{"compound": "Li3AuO3", "space_group": "P42/mnm", "method": "HSE06", "computed electronic band gap [eV]": 3.61}
{"compound": "MnSiF6", "space_group": "P63/m", "method": "r2SCAN+U", "ΔH_f [eV per atom]": -3.26}